- a-Si–N–H (69 at.% Si, 9 at.% N and 22 at.% H, mass density 2.004 g cm⁻³): r2SCAN+rVV10 (remark: a learned potential made the glass) Young's modulus (Y) 78.8 GPa, average coordination number 3.85, mean bond length 2.264 Å, formation energy 0.0564 eV/atom, hydrostatic stress (compression positive) -1.6 GPa
- a-Si–C–N–H (27 at.% Si, 37 at.% C, 23 at.% N and 13 at.% H, mass density 2.996 g cm⁻³): r2SCAN+rVV10 (remark: a learned potential made the glass) Young's modulus (Y) 313 GPa, average coordination number 3.63, mean bond length 1.705 Å, formation energy -0.207 eV/atom, hydrostatic stress (compression positive) 10 GPa
- a-Si₀.₇₃C₀.₂₇ (mass density 2.199 g cm⁻³): r2SCAN+rVV10 (remark: a learned potential made the glass) Young's modulus (Y) 121 GPa, mean bond length 2.144 Å, formation energy 0.332 eV/atom, hydrostatic stress (compression positive) -5.4 GPa
- a-Si–B–N–H (31 at.% Si, 23 at.% B, 19 at.% N and 27 at.% H, mass density 2.124 g cm⁻³): r2SCAN+rVV10 (remark: a learned potential made the glass) Young's modulus (Y) 108 GPa, mean bond length 1.883 Å, formation energy -0.255 eV/atom, hydrostatic stress (compression positive) 2.2 GPa
- amorphous C86H8Si6 at 2.314 g/cm³: r2SCAN+rVV10 (remark: a learned potential made the glass) Young's modulus (Y) 253 GPa, average coordination number 3.22, mean bond length 1.518 Å, formation energy 0.492 eV/atom, hydrostatic stress (compression positive) 0.53 GPa
- a-Si (mass density 2.215 g cm⁻³): r2SCAN+rVV10 (remark: a learned potential made the glass) Young's modulus (Y) 114 GPa, average coordination number 3.97, mean bond length 2.373 Å, formation energy 0.258 eV/atom, hydrostatic stress (compression positive) -1.9 GPa
- a-Si–C–N–H (20 at.% Si, 64 at.% C, 11 at.% N and 5 at.% H, mass density 2.925 g cm⁻³): r2SCAN+rVV10 (remark: a learned potential made the glass) Young's modulus (Y) 341 GPa, average coordination number 3.53, mean bond length 1.646 Å, formation energy 0.222 eV/atom, hydrostatic stress (compression positive) 8.1 GPa
- a-Si–N–H (77 at.% Si, 11 at.% N and 12 at.% H, mass density 2.251 g cm⁻³): r2SCAN+rVV10 (remark: a learned potential made the glass) Young's modulus (Y) 106 GPa, mean bond length 2.250 Å, formation energy 0.0606 eV/atom, hydrostatic stress (compression positive) -0.95 GPa